| Formula | Case | Theory | Remark | Substitution energy E_sub [eV] |
|---|---|---|---|---|
| orthorhombic MgSiO₃ perovskite | C at the O position (C(O)) (4-fold site), substituted fraction x = 1/24 | DFT (LDA) | doubtful: it includes the strain energy of another functional's geometry | 9.88 |